Q: What does r2SCAN+rVV10 give for NO2F (Cmcm)?
A: The energy of formation is -0.54 eV per atom.

Task: estimate the GGA-PBEsol result for Tc6GeSi (P4/mmm).
Answer: net moment 0.00 μB per atom

Task: estimate the r2SCAN+U result for Nb6V3O11 (P-3m1, #164).
Answer: energy of formation -2.44 eV per atom

Q: What does linear response in PBEsol give for Nb2MoGe2 (P4/mbm, #127)?
A: The electron-phonon coupling λ is 0.67.

Q: What does r2SCAN+rVV10 give for the (010) RbAgCdTe2 surface (Pnma, #62)?
A: The surface energy is 0.40 J/m².

Q: What does Boltzmann equation in PET-MAD, on a structure that the potential relaxed and DFT didn't give for LuAsO4 (I41/amd, #141) (temperature: 300)?
A: The share of the lattice thermal conductivity that is tunnelling between modes at 300 K by the Boltzmann equation in a learned potential is 2.95 %, the share of the heat-carrying phonons' scattering that is by four-phonon collisions at 300 K by the Boltzmann equation in a learned potential is 5.1 %, the free path beyond which half of the heat is carried at 300 K by the Boltzmann equation in a learned potential is 46.4 nm, the lattice thermal conductivity along a at 300 K by the Boltzmann equation in a learned potential is 8.17 W/(m K), the lattice thermal conductivity along b at 300 K by the Boltzmann equation in a learned potential is 8.17 W/(m K) and the lattice thermal conductivity along c at 300 K by the Boltzmann equation in a learned potential is 12.11 W/(m K).

Q: What does r2SCAN+rVV10 give for Y3Sn2SbTe8 (C2/m)?
A: The volume is 34.5 Å³ per atom.

Task: estimate the r²SCAN result for Re3ON (R-3m, #166).
Answer: shear modulus 78 GPa and Young's modulus 196 GPa

Q: What does r2SCAN+rVV10 give for Cs2GeCl4 (Cmcm, #63)?
A: The volume is 33.9 Å³ per atom.

Q: What does r²SCAN give for ZrTiO4 (P2/c, #13)?
A: The density is 5.30 g/cm³, the energy above competing phases is 5 meV/atom and the cohesive energy is 7.15 eV/atom.
In experiments on ZrTiO4 (orthorhombic, Pbcn), the density is 5.15 g/cm³ (theoretical density from unit cell).

Task: estimate the r²SCAN result for MnNiAs (P-62m).
Answer: calculated band gap 0.00 eV

Task: estimate the r²SCAN result for BaZnF4 (Cmc21, #36).
Answer: calculated band gap 5.44 eV

Task: estimate the Boltzmann equation in r2SCAN result for GdTa7O19 (P-6c2, #188) (remark: without scattering by spins).
Answer: mean lattice thermal conductivity at 300 K by the Boltzmann equation in r2SCAN 2.49 W/(m K)

Q: What does r²SCAN give for SnGeTe2 (R3m, #160) (temperature: 300)?
A: The lattice thermal conductivity along c at 300 K by the Boltzmann equation in r2SCAN is 0.91 W/(m K).

Task: estimate the r2SCAN+rVV10 result for the (0001) surface of HfSnS2 (P63/mmc).
Answer: surface energy 0.43 J/m²

Task: estimate the r²SCAN result for HfZrO3S (P21/c, #14) (temperature: 300).
Answer: lattice thermal conductivity in its best direction at 300 K by the Boltzmann equation in r2SCAN 6.15 W/(m K), mean lattice thermal conductivity with one isotope of each element at 300 K by the Boltzmann equation in r2SCAN 4.98 W/(m K), share of the heat-carrying phonons' scattering that is by four-phonon collisions at 300 K by the Boltzmann equation in r2SCAN 3.5 %, free path beyond which half of the heat is carried at 300 K by the Boltzmann equation in r2SCAN 23.7 nm, lattice thermal conductivity along a at 300 K by the Boltzmann equation in r2SCAN 3.07 W/(m K) and lattice thermal conductivity along b at 300 K by the Boltzmann equation in r2SCAN 5.64 W/(m K)